When ErIG (Er₃Fe₅O₁₂) is calculated with r2SCAN+U, the other spins edge below the valence band top is 0.09 eV and the other spins edge above the conduction band bottom is 0.59 eV.
When monoclinic Li₂PuScSe₄ [P2/m, no. 10] is calculated with DFT (r2SCAN), the other spins edge below the valence band top is 1.19 eV and the other spins edge above the conduction band bottom is 0.34 eV.
When Na2LiVBr6 [R3] is calculated with r2SCAN+U+rVV10, the other spins edge below the valence band top is 0.29 eV and the other spins edge above the conduction band bottom is 1.29 eV.
We ran r2SCAN+U on trigonal Br₉Ce₂Na₄ [P3̄c1, no. 165] and found that its other spins edge below the valence band top is 3.79 eV and its other spins edge above the conduction band bottom is 0.79 eV.
We ran r2SCAN+U on Sr2CaNpO6 [P21/c] and found that its other spins edge below the valence band top is 0.03 eV and its other spins edge above the conduction band bottom is 0.12 eV.
We ran r2SCAN+U on rhombohedral O₆Sc₃V [R3̄, no. 148] and found that its other spins edge below the valence band top is 2.37 eV and its other spins edge above the conduction band bottom is 1.02 eV.
We ran DFT (r2SCAN) on monoclinic AmCsO₈W₂ [C2/c, no. 15] and found that its other spins edge below the valence band top is 1.82 eV and its other spins edge above the conduction band bottom is 1.65 eV.
We ran r2SCAN+U on cubic O₈Sr₆U [Fm3̄m, no. 225] and found that its other spins edge below the valence band top is 3.03 eV and its other spins edge above the conduction band bottom is 0.07 eV.